Calculated properties

r²SCAN gives Y$_2$S$_2$Te in I4/mmm, no. 139 a mean electron effective mass of 0.28 electron masses.
MGGAC gives beta-Lu$_2$Si$_2$O$_7$ (at 3 GPa) a mean electron effective mass of 0.50 electron masses.